Computed values

Compound & Symmetry & System & Method & Remark & Result \\
\hline
Y2NiAl4Si2 & I4/mmm & (101) surface, 8.0 Å film & hybrid DFT (HSE06) & doubtful & near-Fermi-level density of states (DOS, window half-width ≈ 0.2 eV) 0.359 states/eV per atom \\
WRu2Al intermetallic & Fm-3m & (110) surface, 4.3 Å thin film & vdW-DF-cx & - & near-Fermi-level density of states (DOS, window half-width ≈ 0.2 eV) 0.554 states/eV per atom \\
Mg3Sc3Pd2Au intermetallic & P-62m & - & TM & - & near-Fermi-level density of states (DOS, window half-width ≈ 0.2 eV) 0.871 states/eV per atom \\
LaZrNi2Ge2 & P-3m1 & (11-20) surface, 6.3 Å film & DFT (r2SCAN) & - & near-Fermi-level density of states (DOS, window half-width ≈ 0.2 eV) 0.872 states/eV per atom \\
Pd4CuAl3 intermetallic & P4/mmm & (110) surface, 6.4 Å thin film & DFT (PBEsol) & - & near-Fermi-level density of states (DOS, window half-width ≈ 0.2 eV) 0.406 states/eV per atom \\
LaCu2GaSn intermetallic & P4/nmm & (100) surface, 4.4 Å thin film & HISS & - & near-Fermi-level density of states (DOS, window half-width ≈ 0.2 eV) 0.629 states/eV per atom \\
Ni3Nb2Si Laves phase & - & (10-10) surface, 4.2 Å thin film & DFT (PBEsol) & - & near-Fermi-level density of states (DOS, window half-width ≈ 0.2 eV) 1.306 states/eV per atom \\
iridium palladium silicide IrPdSi2 & P21/m & (110) surface, 8.8 Å thin film & HISS & - & near-Fermi-level density of states (DOS, window half-width ≈ 0.2 eV) 0.286 states/eV per atom \\
Ag2CuAl4 intermetallic & Imm2 & - & BEEF-vdW & - & near-Fermi-level density of states (DOS, window half-width ≈ 0.2 eV) 0.344 states/eV per atom \\
Sn3Ti2S6Se4 & C2/m & two-dimensional (2D) nanosheet, layer number N = 1 & HSE03 & - & near-Fermi-level density of states (DOS, window half-width ≈ 0.2 eV) 0.155 states/eV per atom \\
TaRhNiCu intermetallic & I-4m2 & - & hybrid DFT (HSE06) & - & near-Fermi-level density of states (DOS, window half-width ≈ 0.2 eV) 0.370 states/eV per atom; average electron speed at the Fermi level 5.895 10⁵ m/s \\
Zr2Ni4ZnAl intermetallic & P-3m1 & (10-10) surface, 3.5 Å thin film & MS-B86bl & - & near-Fermi-level density of states (DOS, window half-width ≈ 0.2 eV) 0.862 states/eV per atom \\